First-principles data

- Bi₃NF₆ [Pbcm, #57], compare: mixture: DFT-LDA volume in LDA 14.03 Å³ per atom, formation energy in LDA -2.042 eV per atom
- AlKSi₃O₈ [P3, #143], compare: structure: DFT-LDA volume in LDA 13.89 Å³ per atom, formation energy in LDA -3.100 eV per atom [experiment: AlKSi3O8 (orthoclase, C2/m): formation enthalpy = -3959.7 kJ/mol]